Within r2SCAN, CaSb (P-62m) (no spin) is found to have a density ρ of 4.12 g/cm^3, a cohesive energy of the solid of 3.41 eV/atom and an electronic DOS g(EF) of 0.176 per eV per atom.
Within r2SCAN+rVV10, AuSnBO4 (P1, #1) is found to have a density ρ of 7.68 g/cm^3, an E_hull (compound itself excluded from the hull) of 124 meV atom⁻¹, a cohesive energy of the solid of 5.22 eV/atom and an electronic DOS g(EF) of 0.02 per eV per atom.
Within r2SCAN, CoNi2Ge2 (C2/m, #12) is found to have a density ρ of 8.43 g/cm^3, an E_hull (compound itself excluded from the hull) of 143 meV atom⁻¹, a cohesive energy of the solid of 4.43 eV/atom and an electronic DOS g(EF) of 0.29 per eV per atom.
ZnMnO2 (I-42d, #122) was studied in r2SCAN+U, where its density ρ equals 5.05 g/cm^3.